Calculations on W2MoSe4S2 (space group P3m1) with r2SCAN+rVV10 shifted to the HSE06 gap yield a theoretical absorption onset relative to the band gap of 0.76 eV, a lowest photon energy with direct absorption coefficient α_dir ≥ 10 μm⁻¹ of 2.16 eV, a direct optical absorption coefficient α at λ = 589 nm of 8.7 per μm and an ideal PCE at 0.5 μm absorber thickness (direct transitions only) of 13.7 %.

Calculations on monoclinic ordered Sc3SiTe0.5Se1.5 (space group C2/m) with r2SCAN yield an average interband ε₂ between 800 and 2500 nm of 11.